formula & system & functional & remark & result \\
\hline
N(ads) on amorphous Ta$_2$O$_5$, OH coverage 4.7 groups/nm² & coverage 0.79 per nm² & r2SCAN+rVV10 & one small patch, and a learned potential made the glass; the surface is metastable, as it has a lower form; a bond of the surface opens & shortest bond from adsorbate N to surface Ta 2.00 Å; shortest bond from adsorbate N to surface O 1.32 Å \\
cyclo[CH$_2$CH$_2$CHCHCH$_2$CHCHCH]* + O* → cyclo[CH$_2$CHCHCH$_2$CHCHCHCH]* + OH* on Rh(100) & - & harmonic transition-state theory on rev-vdW-DF2 & this method missed its lab check on barriers & log10 of the forward rate constant in s⁻¹ (200 °C, per site at unit coverages) 4.8; log10 of the forward rate constant in s⁻¹ (300 °C, per site at unit coverages) 6.1; log10 of the forward rate constant in s⁻¹ (400 °C, per site at unit coverages) 7.1; log10 of the backward rate constant in s⁻¹ (300 °C, per site at unit coverages) 0.8 \\
reaction Mo((CH3)3CN)2(N(CH3)2)2* + H* → Mo((CH3)3CN)2(N(CH3)2)* + HN(CH3)2* on Mo(321) precovered with 7.8 H per nm² & 1.67 nm² cell & rev-vdW-DF2 & the barrier may be too low, as DFT didn't follow the whole path; DFT didn't follow the whole path & Mo-N distance in the transition state (breaking bond) 2.41 Å; N-H distance in the transition state (forming bond) 1.40 Å; magnitude of the transition state's imaginary frequency (rigid slab) 1190 cm-1; net Bader charge on the adsorbate in the transition state -1.02 e; zero-point correction to the forward barrier -0.03 eV \\
h-boron nitride & Be–Be defect pair (Be$_\text{B}$–Be$_\text{B}$), at the measured lattice, charge +1, spin 3/2, about C1 symmetry, nucleus: Be with 3 N at 1.54 to 1.58 Å, part of the defect, 1.58 Å from the atom with the most spin & DD-PBE0 on HSE06 geometries & - & isotropic ⁹Be hyperfine coupling a 2.26 MHz; axial ⁹Be hyperfine coupling b (A∥ = a + 2b) -0.57 MHz; quadrupole coupling eQVzz/h of ⁹Be 2.41 MHz; net spin on the atom (in its Voronoi cell) 0.011 electrons \\